First-principles data

Crystal & Space group & Case & Method & Quadrupole splitting (Ir) [mm/s] & Field gradient Vzz (Ir) [×10²¹ V/m²] & Field gradient's asymmetry (Ir) \\
\hline
intermetallic Ir₂In₉ & P2₁/c & Mössbauer hyperfine parameters of 193Ir & DFT (r2SCAN) & 0.73 & 4.52 & 0.56 \\